## tetragonal Ba₂CaTi₃O₉(0 0 1) surface in P4/mmm, #123
band alignment (HSE06, as a correction to r2SCAN+rVV10) results
remark: from the mean of two faces 3.3 eV apart; about 1.8 eV more on a face of like energy; the crystal distorts in a learned potential
hole barrier height Φh from GaAs (HSE06, most stable facet): -0.09 eV

## Gd2Mo3O12 in C2/c, (010) surface
band alignment (HSE06, as a correction to r2SCAN+U+rVV10) results
remark: about 0.6 eV more on a face of like energy
hole barrier height Φh from GaAs (HSE06, most stable facet): 3.43 eV